First-principles data

Calculations on the (101) facet of BaSe4TiZn [No. 125] (film thickness 9.6 Å) with DFT-LDA yield an ionization potential of 5.27 eV.
Calculations on Cd_Co in CoO2Pt delafossite (1 of 7 replaced) with r2SCAN+rVV10 (remark: doubtful) yield a mean density of states in a window of roughly ±0.4 eV centred on E_F of 0.365 states/eV per atom.
With DD-RSH-CAM, we obtain for Pt_Nb in niobium(V) oxide [No. 12] (1 of 8 replaced) a computed largest eigenvalue gap in the neighborhood of the Fermi level of 4.198 eV, a computed energy of the lowest unoccupied state relative to the highest occupied state of 4.198 eV, a net spin magnetic moment per cell of 1 μB and a largest single-site spin moment (m_max) of 0.725 μB. In the lab, undoped Nb2O5 (amorphous) shows a band gap of 3.4 eV.
Calculations on Ge_Si in plutonium monosilicide [No. 62] (25% Ge-doped) with hybrid DFT (HSE06) yield a mean density of states in a window of roughly ±0.4 eV centred on E_F of 0.323 states/eV per atom, a degree of spin polarisation around E_F of 14.60 %, a net spin magnetic moment per cell of 23.64 μB and a largest single-site spin moment (m_max) of 5.086 μB.